DFT results

ordered AlAs₀.₅Sb₀.₅ (space group No. 8), Te-for-Sb substitution (Te_Sb) (site 2 of 3), 1 in every 8 substituted
functional: r2SCAN
a: 7.812 angstrom
lattice parameter b: 25.24 angstrom
c-axis length: 3.891 angstrom
average distance from the dopant site to its 6 nearest neighbors: 2.849 angstrom
relative change in mean atomic volume: 0.304 %

purple plague (AuAl₂), Mo-for-Au substitution (Mo_Au), 25% Mo-doped
functional: r2SCAN
a: 6.041 angstrom
average distance from the dopant site to its 8 nearest neighbors: 2.584 angstrom
relative change in mean atomic volume: 1.810 %

Mo1 Pd1 W2 (space group No. 129)
functional: r2SCAN
a: 3.204 angstrom
c-axis length: 12.10 angstrom
mass density: 15.24 g/cm³
avg. NN distance rNN: 2.711 angstrom
mean bond length at the W site for 14-fold coordination: 2.912 angstrom

Ag5Al6 (space group C2/m), Cd substituting for Al (next to 2 Ag and 10 Al), 1 in 18
functional: r2SCAN
a: 9.337 angstrom
lattice parameter b: 2.921 angstrom
c-axis length: 13.40 angstrom
average distance from the dopant site to its 12 nearest neighbors: 2.905 angstrom
relative change in mean atomic volume: 1.154 %

S2 Se1 Zn3 (space group No. 156), Bi-for-Se substitution (Bi_Se), 1 in every 4 substituted
functional: r2SCAN
a: 3.885 angstrom
c-axis length: 9.697 angstrom
average distance from the dopant site to its 4 nearest neighbors: 2.609 angstrom
relative change in mean atomic volume: 2.687 %

Au1 Se5 Y6 (space group No. 12)
functional: PBEsol
a: 7.008 angstrom
lattice parameter b: 12.14 angstrom
c-axis length: 7.003 angstrom
mass density: 6.651 g/cm³
avg. NN distance rNN: 2.852 angstrom
angle between the a and c axes of the conventional cell: 109.5 °

Pd2Ag7 (space group P-31m)
functional: r2SCAN
a: 4.970 angstrom
c-axis length: 7.003 angstrom
mass density: 10.73 g/cm³
avg. NN distance rNN: 2.844 angstrom
minimum atomic pair distance r_min: 2.844 angstrom

As2 Ga4 N1 P1 (space group No. 25), S-for-P substitution (S_P), 1 in every 4 substituted
functional: r2SCAN
a: 3.790 angstrom
lattice parameter b: 7.617 angstrom
c-axis length: 5.254 angstrom
average distance from the dopant site to its 4 nearest neighbors: 2.491 angstrom
relative change in mean atomic volume: 0.600 %

MnAl (manganese aluminum) (space group No. 123), Hf-for-Mn substitution (Hf_Mn), 1 in every 16 substituted
functional: PBEsol
a: 2.733 angstrom
c-axis length: 3.518 angstrom
average distance from the dopant site to its 12 nearest neighbors: 2.737 angstrom
relative change in mean atomic volume: 3.144 %

Ag5 Cu2 (space group No. 12)
functional: r2SCAN
a: 9.577 angstrom
lattice parameter b: 2.880 angstrom
c-axis length: 7.944 angstrom

Ga2Al2B3As7 (space group I-4m2)
functional: r2SCAN
a: 3.707 angstrom
c-axis length: 38.08 angstrom

Ge3 Ir1 La2 (space group No. 69), Fe-for-Ir substitution (Fe_Ir), 1 in every 4 substituted
functional: r2SCAN
a: 8.572 angstrom
lattice parameter b: 8.740 angstrom
c-axis length: 14.76 angstrom
average distance from the dopant site to its 3 nearest neighbors: 2.369 angstrom
relative change in mean atomic volume: 0.052 %

As1 Sc1 Zr2 (space group No. 63)
functional: r2SCAN
a: 3.607 angstrom
lattice parameter b: 10.64 angstrom
c-axis length: 8.766 angstrom

Cs3PoSe (space group P-6)
functional: r2SCAN
a: 9.813 angstrom
c-axis length: 6.092 angstrom

CaAu6Ge2 (space group P4/mmm)
functional: r2SCAN
a: 4.482 angstrom
c-axis length: 8.603 angstrom

A15 Nb3Sn (space group Pm-3n), Cr substituting for Nb, 1 in 24
functional: PBEsol
a: 5.239 angstrom
average distance from the dopant site to its 14 nearest neighbors: 3.024 angstrom
relative change in mean atomic volume: -0.952 %

pyrite-type platinum diphosphide (space group No. 205), Co-for-Pt substitution (Co_Pt), 1 in every 8 substituted
functional: r2SCAN
a: 5.685 angstrom
average distance from the dopant site to its 6 nearest neighbors: 2.280 angstrom
relative change in mean atomic volume: -1.942 %

ordered Mg₀.₃₇₅Zn₀.₆₂₅O (space group No. 160)
functional: r2SCAN
a: 3.224 angstrom
c-axis length: 62.98 angstrom

Br2 Cd1 Cl2 Rb2 (space group No. 139), Te-for-Br substitution (Te_Br), 1 in every 10 substituted
functional: r2SCAN
a: 5.279 angstrom
c-axis length: 17.01 angstrom
average distance from the dopant site to its nearest neighbor: 2.821 angstrom
relative change in mean atomic volume: 1.422 %

Bi2OS2 (space group P4/nmm), C substituting for S (4-fold site), 12.5% C
functional: rVV10
a: 3.972 angstrom
c-axis length: 14.16 angstrom
relative change in mean atomic volume: -1.819 %

Ca8 Sb6 Sr1 (space group No. 148), Se-for-Sb substitution (Se_Sb), 1 in every 12 substituted
functional: PBEsol
a: 8.958 angstrom
c-axis length: 21.05 angstrom
average distance from the dopant site to its 7 nearest neighbors: 3.201 angstrom
relative change in mean atomic volume: -1.551 %

Ba1 Cu4 Rb19 Sb8 (space group No. 8)
functional: PBEsol
a: 20.18 angstrom
lattice parameter b: 12.21 angstrom
c-axis length: 12.06 angstrom

Al1 Ir1 Mn1 Nb1 (space group No. 216), Ga-for-Al substitution (Ga_Al), 12.5% Ga-doped
functional: r2SCAN
a: 6.088 angstrom
average distance from the dopant site to its 8 nearest neighbors: 2.649 angstrom
relative change in mean atomic volume: 0.030 %

Ga4 Mn1 (space group No. 166), Hg-for-Ga substitution (Hg_Ga), 1 in every 24 substituted
functional: PBEsol
a: 7.782 angstrom
c-axis length: 4.864 angstrom
average distance from the dopant site to its 2 nearest neighbors: 2.549 angstrom
relative change in mean atomic volume: 1.270 %